1. trizinc diantimonide (Zn<sub>3</sub>Sb<sub>2</sub>) (No. 12): DFT-r2SCAN volume per atom 25.3 Å³/atom